Simulation summary

[DFT (LDA)] trigonal NiSrSeO6 (P312): elastic Debye temperature = 509.4 K